DFT results

HSE predicts that a neutral Hg-on-Te antisite (site 4 of 6) in Cd3HgZn2Te6 (P3m1) (36-atom cell) (remark: doubtful: differences from other cells or methods may come from unequal k-meshes, smearings or other settings) has a net spin magnetisation per cell of 1.998 μ_B and a largest local spin magnetic moment μ_spin of 0.203 μ_B. DFT-LDA predicts that a Sb-for-Te substitution in orthorhombic K₂HgTe₂ (Ibam, No. 72) (1 in 12) has a net spin magnetisation per cell of 1 μ_B and a largest local spin magnetic moment μ_spin of 0.752 μ_B. DFT-LDA predicts that P substituting for Po in Ba2CdPoO6 (Fm-3m) (1 in 4) (remark: doubtful: the moment doesn't fit the electron count, so bands are partly filled on this k-mesh) has a net spin magnetisation per cell of 1.185 μ_B and a largest local spin magnetic moment μ_spin of 0.192 μ_B. LDA+U predicts that an In-for-Fe substitution (site 1 of 2) in monoclinic Rb₄K₂Fe₂O₅ (Cm, No. 8) (1 in 4) has a net spin magnetisation per cell of 5 μ_B and a largest local spin magnetic moment μ_spin of 3.858 μ_B.